Computed values

Q: What does HSE06 give for the (0001) surface of Fe4Co3 (space group R-3m) (17.0 Å film)?
A: The largest single-site spin moment (m_max) is 3.423 Bohr magnetons.